| Crystal | Space group | System | Theory | Remark | Relative energy vs. P4/mmm ordering [meV atom⁻¹] |
|---|---|---|---|---|---|
| orthorhombic Ca3PbSe4 | #74 | - | TM | doubtful: it includes the strain energy of another functional's geometry | -0.075 |
| tetragonal RuRh2In3 | #139 | ordering with I4/mmm symmetry, 67% of pairs unlike | r²SCAN | - | -7.931 |
| orthorhombic Sr4TeSe3 | #74 | - | MS0 | doubtful: it includes the strain energy of another functional's geometry | -1.394 |
| orthorhombic MoTlOF2 | #74 | Imma-ordered | r²SCAN | doubtful: it includes the strain energy of another functional's geometry | -36.87 |